With r2SCAN+rVV10, we obtain for Nb₃WS₈ (R3m) a mean Bader charge (Nb) of 1.71 e, a mean Bader charge (W) of 1.50 e and a mean Bader charge (S) of -0.83 e.
Calculations on Ti₂CuGa₂ (P4/mbm) with r²SCAN yield an electrons per atom (filled shells, Ti 3d) of 2.9, a band centre from the Fermi level (filled shells, Ti 3d) of -1.57 eV, an electrons per atom (filled shells, Cu 3d) of 9.6, a band centre from the Fermi level (filled shells, Cu 3d) of -3.54 eV, an electrons per atom (filled shells, Ga 4s) of 1.2 and a band centre from the Fermi level (filled shells, Ga 4s) of -7.07 eV.
With r²SCAN, we obtain for NbMo₈ (I4/mmm) a mean Bader charge (Nb) of 0.65 e and a mean Bader charge (Mo) of -0.08 e.
With r2SCAN+rVV10, we obtain for La₄SiTe₃ (P2/c) a mean Bader charge (La) of 1.53 e, a mean Bader charge (Si) of -1.99 e and a mean Bader charge (Te) of -1.38 e.
Calculations on Na₃FeB₄O₉ (P2₁/m) with r2SCAN+U yield an electron density of states mass of 28 m_e, an effective density of conduction states at 300 K of 3.7e+21 per cm³, a distance to the next conduction band of its spin of 0.00 eV, a hole mass of 9.4 m_e, a hole density of states mass of 11 m_e and an effective density of valence states at 300 K of 8.7e+20 per cm³.
With r²SCAN, we obtain for Fe₆RhPt (P4/mmm) a states at Fermi level with spin-orbit coupling of 0.52 per eV per atom and a cohesive energy with spin-orbit coupling of 4.91 eV/atom.
With r²SCAN, we obtain for Sr₃Al₂Ge₂ (C2/m) a formation energy of -0.51 eV per atom.
With r2SCAN+rVV10 shifted to the HSE06 gap, we obtain for C₁₉H₁₄F₃N₃ (P1̄) a calculated onset above band gap of 0.05 eV, an onset of direct absorption at 10 per μm of 2.91 eV, a direct absorption at 589 nm of 0.00 per μm and an efficiency of an ideal solar cell 0.5 μm thick by direct absorption of 5.6 %.
Calculations on TaV₂Sn (P4/mmm) with r²SCAN yield a states at the Fermi level of 0.51 per eV per atom.
With r²SCAN, we obtain for K₂ZnCr₂O₈·2H₂O (C2/c) a gap slope with pressure of -3.3 meV/GPa, a calculated gap slope with log volume of 0.10 eV, a calculated least direct gap slope with log volume of 0.11 eV and a hydrostatic bulk modulus of 31.5 GPa.
With r²SCAN, we obtain for CaGa₂GeO₆ (C2/c) a calculated least direct gap of 3.48 eV.
With r2SCAN+rVV10, we obtain for BaPt2Bi2 (P21/m) a density of 12.1 g/cm³.
Calculations on Ti₃Pt₂In₃ (P6̄2m) with r²SCAN yield an electrons per atom (filled shells, In 5p) of 2.4 and a band centre from the Fermi level (filled shells, In 5p) of -3.43 eV.
Calculations on W₃Se₄S₂ (P6̄m2) with r2SCAN+rVV10 yield a density of 8.44 g/cm³.
With r2SCAN+rVV10, we obtain for CsSrNpCl₆ (P3̄1c) a magnetisation of 0.14 T.
With r2SCAN+rVV10 shifted to the HSE06 gap, we obtain for Rb₂AcBiSe₄ (P2/m) a refractive index at 589 nm (nearly perpendicular to the ab plane) of 2.60, a refractive index at 589 nm (at 4° from a) of 2.82 and a refractive index at 589 nm (along b) of 2.97.
Calculations on Hf4NiC2 (Cmcm) with r²SCAN yield a states at the Fermi level per eV per atom of its element (Hf 5d) of 0.47, a states at the Fermi level per eV per atom of its element (Ni 3d) of 0.43 and a states at the Fermi level per eV per atom of its element (C 2p) of 0.087.
With r²SCAN, we obtain for ScMg₃In (R3m) a mean Bader basin volume (Sc) of 18.0 Å³, a mean Bader basin volume (Mg) of 16.4 Å³ and a mean Bader basin volume (In) of 45.4 Å³.
Calculations on RuZn₂Si (P6₃/mmc) with r²SCAN yield a states at the Fermi level per eV per atom of its element (Ru 4d) of 0.63, a states at the Fermi level per eV per atom of its element (Zn 3d) of 0.011 and a states at the Fermi level per eV per atom of its element (Si 3p) of 0.37.
Calculations on LaPN₂ (C2/c) with r²SCAN yield a field gradient Vzz (La) of -5.48 ×10²¹ V/m², a field gradient's asymmetry (La) of 0.61, a quadrupole coupling size (La) of 27.3 MHz, a highest NQR line (La) of 5.62 MHz, a field gradient Vzz (P) of 13.6 ×10²¹ V/m² and a field gradient's asymmetry (P) of 0.62.
With r2SCAN+rVV10, we obtain for Ba₃MnNpS₆ (R3̄c) a calculated band gap of 0.50 eV.
Calculations on Bi₂OSe₂ (P4/nmm) with r2SCAN shifted to the HSE06 gap + spin-orbit coupling yield a refractive index at 589 nm (across c) of 3.57 and a refractive index at 589 nm (along c) of 3.59.
With r²SCAN, we obtain for HfPdPtCu (I4̄m2) an elastic constant (C11) of 250 GPa, an elastic constant (C12) of 173 GPa, an elastic constant (C13) of 162 GPa, an elastic constant (C33) of 293 GPa, an elastic constant (C44) of 94.4 GPa and an elastic constant (C66) of 121 GPa.
Calculations on K₂Tl₁₂O₇ (P3̄) with r2SCAN+rVV10 yield a field gradient Vzz (K) of -1.02 ×10²¹ V/m², a field gradient's asymmetry (K) of 0.00, a quadrupole coupling size (K) of 1.49 MHz and a highest NQR line (K) of 0.745 MHz.